{"formula": "(010) ordered TaW1.5Mo0.5 surface", "sg": "#35", "case": "film thickness 6.8 Å", "xc": "DFT (PBEsol)", "theoretical band gap [eV]": 0.00}
{"formula": "InAlO3", "sg": "Cm", "xc": "DFT (PBEsol)", "energy of formation [eV/atom]": -2.25}